Computed values

formula & space group & system & theory & emission width at 300 K (hole capture at charge -1) [eV] \\
\hline
beta-GeSe2 & #14 & As_Ge defect, site 4e at 0.16 0.5 0.3 & r2SCAN+rVV10 with HSE06 band edges & 0.33 \\